compound & symmetry & system & functional & remark & result & expt. \\
\hline
BaAgBr3 & C2/m & - & r2SCAN & - & mass density 4.718 g/cm³; mean nearest-neighbor separation 2.802 Å; cell length a 14.39 Å; lattice parameter b 9.965 Å; c-axis lattice parameter 4.761 Å; interaxial angle β in the conventional cell 90.16 ° & - \\
Cs2ZrBrCl5 & Cm & - & WC & doubtful & hole effective mass (harmonic mean over directions) 2.683 m₀ & - \\
Ba₂TlRbBr₆ & R3 & with the lattice vectors of KTlBa₂Br₆ & HSE06+BSE & - & binding energy of the first direct exciton 1.021 eV; EX (lowest bright state) 4.219 eV; real part of the complex refractive index at 589 nm with excitonic effects 1.996 & - \\
L12 Pt₃Co & - & biaxially strained by -3% in the (001) plane & r2SCAN+rVV10 & - & D(E) averaged from about 0.2 eV below to about 0.2 eV above EF 0.803 states/eV per atom; average vF 4.180 10⁵ m/s; spin polarisation near the Fermi level -11.17 %; largest on-site spin moment 2.234 μB & unstrained Pt3Co (Cu3Au type, Pm-3m): ordered moment 1.64 μB (for Co, atomically ordered) \\
TlCaO₆I & P312 & - & SevenNet-0+D3(BJ) (machine-learned potential) & without LO-TO splitting & ω_max(Γ) 637 cm⁻¹ & - \\
AlMoTi₂ & Fm3̄m & - & r2SCAN & - & V/N 15.9 Å^3/atom & - \\
In₂IrLi & Fm3̄m & - & LDA & - & D(E) averaged from about 0.2 eV below to about 0.2 eV above EF 0.351 states/eV per atom; average vF 9.185 10⁵ m/s & - \\
OsZrSi & P6̄2m & - & BEEF-vdW & - & V/N 16.1 Å^3/atom & - \\
MgCuInTeS2 & Cm & - & HSE06 & doubtful: it includes the strain energy of another functional's geometry & E_f -0.79 eV per atom & - \\
Al₂InN₃ & P3m1 & - & r2SCAN+D3(BJ) & - & computed energy band gap 1.39 eV & - \\
NiRh₂ZnC & P4/mmm & - & MACE-MPA-0 (machine-learned potential) & - & wavenumber of the lowest-lying optical phonon at the Brillouin zone centre (negative if imaginary) 84.18 cm⁻¹ & - \\
CuNiSb₂ & P3̄m1 & - & PBEsol & - & D(E) averaged from about 0.2 eV below to about 0.2 eV above EF 0.373 states/eV per atom; average vF 7.417 10⁵ m/s; isotropic shear modulus μ (Hill approximation) 44.17 GPa; isotropic Young's modulus in the Voigt–Reuss–Hill (VRH) scheme 116.7 GPa; elastic stiffness constant C11 166.6 GPa; elastic stiffness constant C12 94.60 GPa & - \\